Calculated properties

Q: What does r²SCAN + spin-orbit coupling give for p-type conduction in trigonal Ag3CoC6N6 (P-31m)?
A: The Seebeck coefficient at 900 K (doping 1e+18 per cm³) is 790 μV/K, the Seebeck coefficient at 900 K (doping 1e+19 per cm³) is 592 μV/K, the Seebeck coefficient at 900 K (doping 1e+20 per cm³) is 394 μV/K and the Seebeck coefficient at 900 K (doping 1e+21 per cm³) is 202 μV/K.

Q: What does HSE06 + spin-orbit coupling give for electrons in the conduction band of monoclinic BeMgS2 (Cm)?
A: The Seebeck coefficient at 900 K (doping 1e+18 per cm³) is -638 μV/K, the Seebeck coefficient at 900 K (doping 1e+19 per cm³) is -440 μV/K, the Seebeck coefficient at 900 K (doping 1e+20 per cm³) is -246 μV/K and the Seebeck coefficient at 900 K (doping 1e+21 per cm³) is -85 μV/K.

Task: estimate the r²SCAN + spin-orbit coupling result for electrons in the conduction band of trigonal Ga3Pb3Ge2SbO14 (P321).
Answer: Seebeck coefficient at 900 K (doping 1e+18 per cm³) -564 μV/K, Seebeck coefficient at 900 K (doping 1e+19 per cm³) -367 μV/K, Seebeck coefficient at 900 K (doping 1e+20 per cm³) -181 μV/K and Seebeck coefficient at 900 K (doping 1e+21 per cm³) -46 μV/K

Q: What does r²SCAN + spin-orbit coupling give for electrons in HoAl3 (Pm-3m) (remark: The undoped crystal's own electrons and holes change the coefficient by 10 μV/K or more up to 10²¹ per cm³ at 300 K, up to 10²¹ at 600 K and up to 10²¹ at 900 K, and the second set's often at heavier doping and lower temperature too. Those values hang on the overlap, and on giving electrons and holes the same relaxation time. r2SCAN can close a real gap. In the DFT code and without spin-orbit coupling, HSE06 gives these bands no gap)?
A: The Seebeck coefficient at 900 K (doping 1e+18 per cm³) is -1 μV/K, the Seebeck coefficient at 900 K (doping 1e+19 per cm³) is -1 μV/K, the Seebeck coefficient at 900 K (doping 1e+20 per cm³) is -1 μV/K and the Seebeck coefficient at 900 K (doping 1e+21 per cm³) is -1 μV/K.

Q: What does HSE06 + spin-orbit coupling give for electrons in the conduction band of orthorhombic HfZnSr2S5 (Cmc21)?
A: The Seebeck coefficient at 900 K (doping 1e+18 per cm³) is -606 μV/K, the Seebeck coefficient at 900 K (doping 1e+19 per cm³) is -408 μV/K, the Seebeck coefficient at 900 K (doping 1e+20 per cm³) is -213 μV/K and the Seebeck coefficient at 900 K (doping 1e+21 per cm³) is -51 μV/K.

Task: estimate the r²SCAN + spin-orbit coupling result for p-type conduction in orthorhombic SrBa2F6 (Immm) (remark: The holes are so heavy that they may hop rather than move in bands, which the calculation assumes).
Answer: Seebeck coefficient at 900 K (doping 1e+18 per cm³) 919 μV/K, Seebeck coefficient at 900 K (doping 1e+19 per cm³) 721 μV/K, Seebeck coefficient at 900 K (doping 1e+20 per cm³) 523 μV/K and Seebeck coefficient at 900 K (doping 1e+21 per cm³) 325 μV/K

Q: What does r²SCAN + spin-orbit coupling give for p-type conduction in perovskite HfSrS3 (Pnma)?
A: The Seebeck coefficient at 900 K (doping 1e+18 per cm³) is 693 μV/K, the Seebeck coefficient at 900 K (doping 1e+19 per cm³) is 495 μV/K, the Seebeck coefficient at 900 K (doping 1e+20 per cm³) is 305 μV/K and the Seebeck coefficient at 900 K (doping 1e+21 per cm³) is 156 μV/K.

Task: estimate the r²SCAN + spin-orbit coupling result for electrons in the conduction band of orthorhombic Ni3Ta2S8 (Pbam) (remark: The undoped crystal's own electrons and holes change the coefficient by 10 μV/K or more up to 10¹⁸ per cm³ at 600 K and up to 10¹⁹ at 900 K, and the second set's often at heavier doping and lower temperature too. Those values hang on the gap, and on giving electrons and holes the same relaxation time. r2SCAN usually makes a gap too narrow. HSE06 gives these bands a gap of 1.08 eV).
Answer: Seebeck coefficient at 900 K (doping 1e+18 per cm³) -347 μV/K, Seebeck coefficient at 900 K (doping 1e+19 per cm³) -413 μV/K, Seebeck coefficient at 900 K (doping 1e+20 per cm³) -323 μV/K and Seebeck coefficient at 900 K (doping 1e+21 per cm³) -133 μV/K

Task: estimate the r²SCAN + spin-orbit coupling result for electrons in the conduction band of orthorhombic AlPS4 (P222).
Answer: Seebeck coefficient at 900 K (doping 1e+18 per cm³) -766 μV/K, Seebeck coefficient at 900 K (doping 1e+19 per cm³) -568 μV/K, Seebeck coefficient at 900 K (doping 1e+20 per cm³) -369 μV/K and Seebeck coefficient at 900 K (doping 1e+21 per cm³) -170 μV/K

Task: estimate the HSE06 + spin-orbit coupling result for electrons in Ba2GeP2 (P21/c).
Answer: Seebeck coefficient at 900 K (doping 1e+18 per cm³) -520 μV/K, Seebeck coefficient at 900 K (doping 1e+19 per cm³) -451 μV/K, Seebeck coefficient at 900 K (doping 1e+20 per cm³) -258 μV/K and Seebeck coefficient at 900 K (doping 1e+21 per cm³) -81 μV/K

Task: estimate the HSE06 + spin-orbit coupling result for electrons in the conduction band of triclinic HgTeO3 (P-1).
Answer: Seebeck coefficient at 900 K (doping 1e+18 per cm³) -708 μV/K, Seebeck coefficient at 900 K (doping 1e+19 per cm³) -510 μV/K, Seebeck coefficient at 900 K (doping 1e+20 per cm³) -314 μV/K and Seebeck coefficient at 900 K (doping 1e+21 per cm³) -128 μV/K

Q: What does HSE06 + spin-orbit coupling give for p-type conduction in monoclinic Ta2O5 (C2)?
A: The Seebeck coefficient at 900 K (doping 1e+18 per cm³) is 778 μV/K, the Seebeck coefficient at 900 K (doping 1e+19 per cm³) is 580 μV/K, the Seebeck coefficient at 900 K (doping 1e+20 per cm³) is 384 μV/K and the Seebeck coefficient at 900 K (doping 1e+21 per cm³) is 204 μV/K.